Q: What does PBEsol give for InScGaB2N5 [Cm]?
A: The lowest optical phonon at the zone centre (negative if imaginary) is -123.9 cm⁻¹, the mean electronic relative permittivity is 7.224 and the long-wavelength refractive index (mean over directions) is 2.688.

Task: estimate the r2SCAN result for SnB$_{2}$TiO$_{6}$ [R-3] (remark: without LO-TO splitting).
Answer: highest zone-center phonon 1223 cm⁻¹

Task: estimate the PBEsol result for Al$_{2}$GaN$_{3}$ (aluminum gallium nitride) [P-3m1] (remark: doubtful).
Answer: hole mass (harmonic mean over directions) 1.399 m_e

Task: estimate the r2SCAN result for Na$_{2}$LiMoF$_{6}$ (sodium lithium molybdenum fluoride) [Fm-3m].
Answer: lowest optical phonon at the zone centre (negative if imaginary) -136.8 cm⁻¹

Task: estimate the HSE06 result for CaYGe2 [Amm2, orthorhombic].
Answer: computed band gap 0.00 eV

Q: What does PBEsol give for Ta4MoPd [P4/mmm]?
A: The lowest optical phonon at the zone centre (negative if imaginary) is 75.98 cm⁻¹.

Task: estimate the PET-OMat-S (machine-learned potential) result for Pd4Au [C2/m].
Answer: formation energy -0.02 eV per atom

Q: What does HSE06 give for CuF$_{3}$ (copper fluoride) [P6$_{3}$22] (-1% biaxial strain in the (10-10) plane)?
A: The computed band gap is 0.40 eV.